Simulation summary

r2SCAN meta-GGA run on Au₃YLa (Cmcm) finished: width of the hyperbolic region = 0.00 eV, mean imaginary part of the interband dielectric function from 800 to 2500 nm = 42